A technetium-for-hafnium substitution in monoclinic HfO2 in P21/c (charge +1, spin 1, about C1 symmetry, nucleus: Hf with 7 O at 2.03 to 2.24 Å, 3.41 Å from the atom with the most spin) was studied in HSE06 (remark: hardly checked against measurements for such a metal; the isotropic part lacks core polarization), where its ¹⁷⁷Hf principal hyperfine coupling constant (smallest in magnitude) equals 7.74 MHz, its principal component of A(¹⁷⁷Hf) with the second-largest magnitude equals 8.15 MHz and its hafnium-177 hyperfine interaction tensor eigenvalue farthest from zero equals 9.80 MHz.